Simulation summary

Ti3Ir2NiAl3 [P-62m] was studied in HSE06, where its density of electronic states g(E) within roughly 0.2 eV on either side of the Fermi level equals 0.099 states/eV per atom.
Within B3PW91, Se₃Y₂ [No. 167] is found to have a cell volume per atom of 29 A^3/atom.
Al₅PtTaTi [No. 25] was studied in r2SCAN, where its ΔEf equals -0.5 eV atom⁻¹.
Within HSEsol, GaHfPt₂ [No. 194] is found to have a cell volume per atom of 17 A^3/atom.
AgBi₃Sn₂ [No. 9] was studied in r2SCAN, where its ΔEf equals 0.1 eV atom⁻¹.
Al₂AuPt [No. 225] was studied in EAM (force field) (remark: without LO-TO splitting), where its highest-frequency Γ mode without LO–TO splitting equals 222 1/cm.
Within PBEsol, CaNNbO₂ [No. 99] is found to have a ΔEf of -2.3 eV atom⁻¹.
Within MACE-MPA-0 (machine-learned potential), N₂SZr₃ [No. 194] is found to have a polycrystalline shear modulus in the Voigt-Reuss-Hill approximation of 109.0 GPa, a VRH Young's modulus of 277.5 GPa, an elastic stiffness constant C11 of 338.7 GPa, an elastic stiffness constant C12 of 131.1 GPa, an elastic stiffness constant C13 of 141.9 GPa and an elastic stiffness constant C33 of 325.6 GPa.
Within r2SCAN, InMg₂Rh₃ [No. 65] is found to have a density of electronic states g(E) within roughly 0.2 eV on either side of the Fermi level of 0.371 states/eV per atom.
Au2SnCuIn2 [C2] was studied in PBEsol, where its min. optical phonon freq. at Γ (imag. as negative) equals 31.91 1/cm.
Bi₂Ni [No. 12] (+1.6% strain applied along the [001] axis) was studied in r2SCAN, where its min. optical phonon freq. at Γ (imag. as negative) equals 47.70 1/cm.
Within LDA, AlCuNiZr [No. 186] is found to have a density of electronic states g(E) within roughly 0.2 eV on either side of the Fermi level of 0.575 states/eV per atom.